Simulation summary

We ran HSE on NbAsS (Immm) and found that its volume is 17.2 Å³ per atom.
When Zr₃MnO (Pm3̄m) ([110] axis strained uniaxially by -2%) is calculated with CHGNet 0.3.0 (machine-learned potential), the volume is 18.2 Å³ per atom.